SrBaFr2F6 (Fm-3m), -1% biaxial strain in the (111) plane by r2SCAN+D3(BJ) => energy difference ΔE with respect to the unstrained lattice 0.673 meV atom⁻¹, average in-plane stress (tensile positive) -0.461 GPa
rhombohedral aluminium carbide (R-3m), -3% biaxial strain in the (10-10) plane, other dimensions held by PBEsol => energy difference ΔE with respect to the unstrained lattice 28.48 meV atom⁻¹, average in-plane stress (tensile positive) -13.86 GPa
BiSbIn2O6 (Pmn21), +1% uniaxial strain along [001] by r2SCAN => energy difference ΔE with respect to the unstrained lattice 0.576 meV atom⁻¹, uniaxial stress (tension positive) 1.376 GPa
In3GaAsPSb2 (Cm), -0.5% biaxial strain in the (001) plane by r2SCAN => energy difference ΔE with respect to the unstrained lattice 0.431 meV atom⁻¹, average in-plane stress (tensile positive) -0.474 GPa